crystal & space group & theory & hole mass (harmonic mean over directions) [m_e] \\
\hline
ordered Sc$_{0.2}$In$_{0.6}$Ga$_{0.2}$N & R3m & LDA & 0.535 \\